Calculated properties

Calculations on SnGe2SeTe2 [P-3m1] (+3% biaxial strain in the (11-20) plane, other dimensions held) with HSE06 yield a theoretical min. direct gap of 0.351 eV.